Computed values

With r²SCAN+rVV10, we obtain for the band of the C-C stretch of CH bonded to two C and Ru (the lower in wavenumber of 2 such; one mode per cell) at the reacting site after the step RuCp2 → Ru(C5H5)* + C5H5* on pristine Ir(111) (A_cell = 1.0 nm²) (remark: such values missed their lab check in r2SCAN+rVV10; the product may have lower forms) a harmonic frequency ω of 1128 1/cm and a harmonic band position after H → D exchange of 1071 1/cm. Calculations on the loss of one H atom from adsorbed CH₄ to the Si/Ti-terminated Ti₅Si₃(0001) surface, leaving CH₃* and H* with RPBE//rev-vdW-DF2 (remark: the program warned about an electronic state; the reactant is unbound in this method, so this means little) yield an intrinsic activation energy of the surface step, from the adsorbed reactant of 0.82 eV. With HSE06, we obtain for Re_B in Al₇BN₈ (Cm) (ordered alloy) (remark: spin-orbit coupling matters here, and is left out; less sure for a partly filled d or f shell; a charge may not be stable; the host's gap may be too narrow) a (4+/3+) transition level above the valence band of 0.05 eV and a (4+/3+) transition level below the conduction band of 4.99 eV. With LC-ωPBE-D3(BJ)/SMD//B3LYP-D4, we obtain for the aqueous cleavage of the B-O bond of B(OH)F-OSi(OH)3 (a cluster model of borosilicate glass) by HF with H3PO4 (3 further explicit waters, etchant at 1 mol/L, its parts already together, associative path) (remark: this method missed its lab check) a free energy of the pre-reaction complex with respect to the isolated reactants at 25 °C of 19.1 kJ mol⁻¹, a ΔG‡(TS1) vs. separated reactants (B–F formation + H transfer, 25 °C) of 37.3 kJ mol⁻¹, a relative free energy ΔG of the adduct IM1 at 25 °C (separated reactants taken as zero) of -7.1 kJ mol⁻¹, a relative Gibbs energy of TS2 (2 H transfers, 25 °C, separated reactants = 0) of 6.7 kJ mol⁻¹, a Gibbs free energy of the second intermediate (adduct) relative to the separated reactants at 25 °C of -21.3 kJ mol⁻¹ and a ΔG of the product complex vs. separated reactants (25 °C) of -17.5 kJ mol⁻¹. With LAK on r²SCAN geometries, we obtain for an O atom (bonded to 3 In and 1 Zn; 3.19 Å from the defect) at an O vacancy (charge 0; the missing O was bonded to 1 In and 3 Zn; nearest metals Zn at 1.6 Å, In at 1.6 Å, Zn at 2.2 Å, Zn at 2.8 Å and In at 3.3 Å) in amorphous In-Zn oxide (In:Zn = 1:2) (remark: such values missed their lab check; a learned potential made the glass; it may ionize in a larger cell; the sign means little, as η is near 1) a ¹⁷O quadrupolar coupling constant C_Q of -2.23 MHz. Calculations on a 5-atom Ag cluster on the bare RuAl(110) surface (most stable cluster geometry obtained, surface reaction not included) with PBEsol (remark: the same calculation in r2SCAN+rVV10 missed its lab check) yield an energy per atom to break the cluster up completely into isolated adatoms on the surface of 0.27 eV, an energy required to detach a single atom from the cluster onto the bare surface as an isolated adatom of 0.42 eV, an E/atom above the bulk metal of 0.02 eV, an average binding energy per atom of the supported cluster, free-atom reference (positive = bound) of 3.06 eV and an energy to split into supported clusters of 3 and 2 atoms of 0.58 eV. With RPBE//rev-vdW-DF2, we obtain for the reaction AlH(CH3)2* → AlH(CH3)* + CH3* on Al/Sc-terminated Al3Sc(111) precovered with 2.5 Me-amd per nm² (2.03 nm² cell, Me-amd: N,N'-dimethylacetamidinate) (remark: the barrier may be too high, as the path starts above the reactants' lowest state; the surface itself rearranges; the layer rearranges into a higher form than its reference, and a lower one may exist; the clean surface's cell may differ in width; the top lies below the separated reactants or products) a transition-state energy relative to that on the clean surface, both referenced to the gas phase of 0.22 eV. With RPBE//rev-vdW-DF2, we obtain for the Al(CH₃)₂ adsorbate on the aluminum-terminated (110) face of Al₃Ti already covered by 17.1 additional aluminum atoms per square nanometer (lateral cell area: 1.4 nm²) (remark: the same calculation in rev-vdW-DF2 missed its lab check on clean surfaces) an E_f [reference phases: Al(s), CH₄(g), H₂(g)] of 1.30 eV.